DFT results

DFT (PBEsol) run on BaInGe (P3m1), neutral In vacancy, 27-atom cell, from the pure elements finished: formation energy = 0.95 eV
DFT (PBEsol) run on tetragonal aluminum monoxycarbide (Al2CO) (#115), neutral oxygen vacancy defect (VO), 32-atom cell, from the pure elements finished: formation energy = 6.10 eV
vdW-DF-cx run on trigonal Mg3La3Ir2Au (#157), neutral native magnesium interstitial (Mg_i), 27-atom cell, from the pure elements (remark: doubtful: it includes the strain energy of another functional's geometry) finished: formation energy = 3.01 eV
MS1 run on MnAlGe (Pnma), neutral Mn-on-Ge antisite, 24-atom cell, from the pure elements (remark: doubtful: it includes the strain energy of another functional's geometry) finished: formation energy = 2.13 eV
r2SCAN+SOC run on orthorhombic V5Ru6Si (#65), neutral vanadium vacancy defect (Va_V) (next to 8 Ru and 6 V), 36-atom cell, from the pure elements finished: formation energy = 1.29 eV
r2SCAN+rVV10 run on monoclinic TiCu9In2 (#12), neutral indium vacancy defect (VIn), 36-atom cell, from the pure elements finished: formation energy = 1.53 eV
DFT (PBEsol) run on tetragonal Pt6PdSn (#123), neutral tin vacancy defect (VSn), 32-atom cell, from the pure elements finished: formation energy = 2.44 eV
DFT (r2SCAN) run on orthorhombic W3MoGeSi7 (#44), neutral tungsten-on-silicon antisite (WSi) (site 1 of 5), 36-atom cell, from the pure elements finished: formation energy = 3.99 eV
optB88-vdW run on orthorhombic InGa6P2As5 (#44), neutral gallium vacancy defect (VGa) (site 5 of 6), 28-atom cell, from the pure elements (remark: doubtful: the cell isn't fully relaxed) finished: formation energy = 3.50 eV
DFT (r2SCAN) run on trigonal CsRbCdHgSb2 (#156), neutral cadmium vacancy defect (VCd), 24-atom cell, from the pure elements (remark: doubtful) finished: formation energy = 1.71 eV
PET-OMat-S (machine-learned potential) run on orthorhombic Li2H4O2BrI (#25), neutral iodine-on-bromine antisite (IBr), 40-atom cell, from the pure elements finished: formation energy = 0.59 eV
rVV10 run on orthorhombic NbMo2ReS8 (#44), neutral sulfur vacancy defect (VS) (site 4 of 4), 24-atom cell, from the pure elements finished: formation energy = 3.00 eV
WC run on monoclinic CuIn5Se8 (#5), neutral lithium interstitial (Li_i), 28-atom cell, from the pure elements (remark: doubtful: it includes the strain energy of another functional's geometry) finished: formation energy = -0.64 eV
DFT (PBEsol) run on tetragonal MgCdZn2O4 (#82), neutral zinc vacancy defect (VZn) (site 1 of 2), 32-atom cell, from the pure elements finished: formation energy = 5.76 eV
hybrid DFT (HSE06) run on rhombohedral Ni3InSnSe2 (#166), neutral tin-on-nickel antisite (SnNi), 28-atom cell, from the pure elements (remark: doubtful: it includes the strain energy of another functional's geometry) finished: formation energy = 2.66 eV
MACE-MPA-0 (machine-learned potential) run on trigonal SrPt2O6 (#162), neutral native platinum interstitial (Pt_i), 27-atom cell, from the pure elements finished: formation energy = -0.63 eV
hybrid DFT (HSE06) run on Na2LaYSe4 (P2/m), neutral La interstitial, 32-atom cell, from the pure elements (remark: doubtful: it includes the strain energy of another functional's geometry) finished: formation energy = 0.72 eV
BEEF-vdW run on tetragonal Ba2Au3Sn4Ge (#115), neutral tin-on-gold antisite (SnAu) (5-fold site), 30-atom cell, from the pure elements (remark: doubtful: it includes the strain energy of another functional's geometry) finished: formation energy = 1.05 eV
PET-MAD-S 1.6 (machine-learned potential) run on tetragonal Ba2MgAg3Sn4 (#115), neutral magnesium-on-silver antisite (MgAg) (5-fold site), 30-atom cell, from the pure elements finished: formation energy = -0.27 eV
DFT-LDA run on cubic ScTaAl4 (#216), neutral scandium vacancy defect (VSc), 24-atom cell, from the pure elements (remark: doubtful: it includes the strain energy of another functional's geometry) finished: formation energy = 3.69 eV
PET-OMAD-S (machine-learned potential) run on tetragonal Pt2CuAl3 (#115), neutral aluminum vacancy defect (VAl) (next to 5 Al, 1 Cu and 4 Pt), 24-atom cell, from the pure elements finished: formation energy = 2.80 eV
DFT (r2SCAN) run on trigonal Zn2Al3 (#164), neutral zinc-on-aluminum antisite (ZnAl) (next to 6 Al and 6 Zn), 35-atom cell, Al-rich finished: formation energy = -0.05 eV
r2SCAN-L run on orthorhombic TcF2Cl2 (#65), neutral chlorine-on-technetium antisite (ClTc), 30-atom cell, from the pure elements (remark: doubtful: it includes the strain energy of another functional's geometry) finished: formation energy = 5.67 eV
DFT (r2SCAN) run on tetragonal BaMgCuAs2 (#119), neutral copper vacancy defect (VCu), 25-atom cell, from the pure elements finished: formation energy = 1.08 eV